We ran MS2 on the (100) surface of Ga3P2As (I-4m2) (7.8 Å film) and found that its valence band maximum below the vacuum level is 5.39 eV.
We ran PBEsol on the (0001) surface of β-Ge3N4 (P63/m) (7.7 Å film) and found that its valence band maximum below the vacuum level is 5.98 eV.
When a (010) slab of monoclinic GeN4Si2 (#11) (5.9 Å thick) is calculated with HSE06, the valence band maximum below the vacuum level is 7.01 eV.
When a freestanding sheet of monoclinic GaSbSe2Te (#8) (1 ML) is calculated with vdW-DF2 (remark: doubtful), the valence band maximum below the vacuum level is 4.81 eV.
We ran PBEsol+D3(BJ) on the (11-20) surface of GaAlPSb (P3m1) (8.2 Å film) and found that its valence band maximum below the vacuum level is 5.09 eV.
When a freestanding sheet of 4H-stannic sulfide (3-layer stack) is calculated with LDA (remark: doubtful), the valence band maximum below the vacuum level is 7.01 eV. In the lab, SnS2 (P-3m1) shows an ionisation energy of 6.44 eV (single crystal, 300 K, slight surface contamination, possible band bending, XPS).
We ran rev-vdW-DF2 on a (100) slab of orthorhombic Al2InP3 (#36) (6.0 Å thick) and found that its valence band maximum below the vacuum level is 5.89 eV.
When a (11-20) slab of rhombohedral ordered Mg0.5Zn0.5O (#160) (4.8 Å thick) is calculated with PBEsol, the valence band maximum below the vacuum level is 5.53 eV.
We ran PBE on a freestanding sheet of trigonal SSeW (#156) (3-layer stack) (remark: doubtful) and found that its valence band maximum below the vacuum level is 4.40 eV.
We ran PBEsol on the (11-20) surface of MgSiO3 (R3c) (4.8 Å film) and found that its valence band maximum below the vacuum level is 6.29 eV.
When a sheet of LiPO2H2 (C2/m) (2 layers) is calculated with LDA, the valence band maximum below the vacuum level is 6.33 eV.
We ran r²SCAN on a freestanding sheet of trigonal GeSSe (#156) (1 ML) (remark: doubtful) and found that its valence band maximum below the vacuum level is 5.85 eV.
We ran r2SCAN+rVV10 on a freestanding sheet of monoclinic O3PbSn2 (#11) (2-layer stack) and found that its valence band maximum below the vacuum level is 4.67 eV.
We ran HSE06@PBE on a (100) slab of monoclinic ordered Hf0.5Zr0.5O2 (#4) (5.0 Å thick) and found that its valence band maximum below the vacuum level is 8.40 eV.
We ran RPBE on a sheet of Al3Ga5Te2Se2S4 (remark: doubtful) and found that its valence band maximum below the vacuum level is 5.29 eV.
When a (010) slab of monoclinic CuGaSSe (#9) (3.8 Å thick) is calculated with PBEsol, the valence band maximum below the vacuum level is 5.70 eV.